According to vdW-DF3-opt1, Co6GaAl5 (Cmmm) has a DOS near EF (about ±0.4 eV) of 0.520 states/eV per atom. At the r²SCAN level, La4PtO8 (Cmmm) shows a calculated minimum direct band gap of 2.526 eV. At the HSE06 level, CrRh2 (I4/mmm) shows a ΘD (elastic) of 517.7 K. At the HSE06 level, Hf3Mo2C2N3 (R3m) (remark: doubtful: it includes the strain energy of another functional's geometry) shows an E_f of -0.92 eV atom⁻¹.